DFT results

crystal & symmetry & theory & remark & result & lab value \\
\hline
ZnMnF$_6$ & R$\bar{3}$ & PBE & - & largest local moment 2.39 μB; μ$_{0M}$ 0.34 T; energy of the lowest non-ferromagnetic order relative to the ferromagnetic state 1 meV per magnetic atom & saturation moment per atom 0.359 μB (LiSbF6 type, 4.2 K, magnetization vs 1/H) \\
C14 WFe$_2$ & - & r2SCAN & - & largest local moment 2.66 μB; μ$_{0M}$ 1.56 T; magnitude of the spin polarization at the Fermi level 10 % & - \\
CuFeF6 & R-3 & HSE06 & - & largest local moment 4.07 μB; μ$_{0M}$ 0.35 T; energy of the lowest non-ferromagnetic order relative to the ferromagnetic state 64 meV per magnetic atom & - \\
Cs$_2$CuBr$_4$ & Pnma & r2SCAN+rVV10 & - & largest local moment 0.51 μB; μ$_{0M}$ 0.00 T; energy of the lowest non-ferromagnetic order relative to the ferromagnetic state -1 meV per magnetic atom & - \\
PaUPt$_2$ & F$\bar{4}$3m & r2SCAN & - & largest local moment 2.03 μB; μ$_{0M}$ 0.46 T; magnitude of the spin polarization at the Fermi level 96 %; energy of the lowest non-ferromagnetic order relative to the ferromagnetic state 21 meV per magnetic atom & - \\
Be$_4$Ni$_2$N$_3$ & P$\bar{3}$m1 & PBE & - & largest local moment 0.92 μB; μ$_{0M}$ 0.32 T; magnitude of the spin polarization at the Fermi level 10 %; energy of the lowest non-ferromagnetic order relative to the ferromagnetic state 0.0 meV per magnetic atom & - \\
BiOsO$_4$ & P2/c & r2SCAN & - & largest local moment 1.09 μB; μ$_{0M}$ 0.00 T & - \\
Ni$_2$Te$_2$BrCl & Pmm2 & r2SCAN+rVV10 & - & largest local moment 0.49 μB; μ$_{0M}$ 0.00 T; magnitude of the spin polarization at the Fermi level 0.0 %; energy of the lowest non-ferromagnetic order relative to the ferromagnetic state -6 meV per magnetic atom & - \\
Mn$_3$Co$_6$Ge$_2$As & Immm & r2SCAN & - & largest local moment 3.27 μB; μ$_{0M}$ 1.34 T; magnitude of the spin polarization at the Fermi level 97 %; energy of the lowest non-ferromagnetic order relative to the ferromagnetic state 131 meV per magnetic atom & - \\
MoO & P42/mmc & r2SCAN+U & - & largest local moment 2.01 μB; μ$_{0M}$ 0.00 T; energy of the lowest non-ferromagnetic order relative to the ferromagnetic state -395 meV per magnetic atom & - \\
GdMoC$_2$ & P6$_3$/mmc & LDA & - & largest local moment 6.86 μB; μ$_{0M}$ 0.00 T; magnitude of the spin polarization at the Fermi level 0.0 %; energy of the lowest non-ferromagnetic order relative to the ferromagnetic state -4 meV per magnetic atom & - \\
Mn$_2$Co$_2$GeSi & Pmc2$_1$ & r2SCAN & - & largest local moment 3.50 μB; μ$_{0M}$ 1.24 T; magnitude of the spin polarization at the Fermi level 70 % & - \\
LaRuRhP2 & P4/nmm & r2SCAN & the magnetic order is undecided & largest local moment 0.20 μB; μ$_{0M}$ 0.04 T; magnitude of the spin polarization at the Fermi level 21 %; energy of the lowest non-ferromagnetic order relative to the ferromagnetic state 0.0 meV per magnetic atom & - \\
Zn$_2$CoO$_4$ & Imma & PBE & - & largest local moment 0.53 μB; μ$_{0M}$ 0.00 T; magnitude of the spin polarization at the Fermi level 0.0 %; energy of the lowest non-ferromagnetic order relative to the ferromagnetic state -2 meV per magnetic atom & - \\
Ti$_2$OF$_5$ & I4/mmm & r2SCAN & - & largest local moment 0.36 μB; μ$_{0M}$ 0.10 T; magnitude of the spin polarization at the Fermi level 100 %; energy of the lowest non-ferromagnetic order relative to the ferromagnetic state 10 meV per magnetic atom & - \\
ScTiGe & I4/mmm & r2SCAN & - & largest local moment 0.91 μB; μ$_{0M}$ 0.34 T; magnitude of the spin polarization at the Fermi level 42 %; energy of the lowest non-ferromagnetic order relative to the ferromagnetic state 34 meV per magnetic atom & - \\
Gd$_2$AuO$_3$F & P3m1 & r2SCAN & - & largest local moment 6.88 μB; μ$_{0M}$ 0.00 T; energy of the lowest non-ferromagnetic order relative to the ferromagnetic state -2 meV per magnetic atom & - \\
NaPbGdCl$_6$ & P$\bar{1}$ & r2SCAN & - & largest local moment 6.95 μB; μ$_{0M}$ 0.33 T; energy of the lowest non-ferromagnetic order relative to the ferromagnetic state 0.0 meV per magnetic atom & - \\
Ba$_2$NiIrO$_6$ & R$\bar{3}$m & r2SCAN & - & largest local moment 1.59 μB; μ$_{0M}$ 0.17 T; energy of the lowest non-ferromagnetic order relative to the ferromagnetic state -7 meV per magnetic atom & - \\
Co2OCl2 & I-4m2 & r2SCAN+rVV10 & - & largest local moment 2.29 μB; μ$_{0M}$ 0.00 T; energy of the lowest non-ferromagnetic order relative to the ferromagnetic state -109 meV per magnetic atom & - \\
SrCrO$_2$ & P4/mmm & r2SCAN+U+rVV10 & - & largest local moment 2.80 μB; μ$_{0M}$ 0.00 T; energy of the lowest non-ferromagnetic order relative to the ferromagnetic state -279 meV per magnetic atom & - \\
MnClF & P2$_1$/c & r2SCAN+U & - & largest local moment 4.22 μB; μ$_{0M}$ 0.00 T; energy of the lowest non-ferromagnetic order relative to the ferromagnetic state -17 meV per magnetic atom & - \\
GdCl$_2$ & P$\bar{3}$m1 & r2SCAN+rVV10 & - & largest local moment 7.30 μB; μ$_{0M}$ 0.00 T; energy of the lowest non-ferromagnetic order relative to the ferromagnetic state 0.0 meV per magnetic atom & - \\
FeCrO4 & Cmcm & r2SCAN+U & - & largest local moment 3.86 μB; μ$_{0M}$ 0.65 T; magnitude of the spin polarization at the Fermi level 100 %; energy of the lowest non-ferromagnetic order relative to the ferromagnetic state 15 meV per magnetic atom & - \\